First-principles data

crystal  symmetry  functional  magnitude of e²qQ/h at the Mn site [MHz]  highest Mn NQR frequency [MHz]  electric field gradient V_zz at Ge [×10²¹ V/m²]  η of the EFG at Ge  magnitude of e²qQ/h at the Ge site [MHz]  highest Ge NQR frequency [MHz]
MgMnGeO₄  Imma  r²SCAN+U  43.4  12.9  -10.2  0.30  48.3  7.98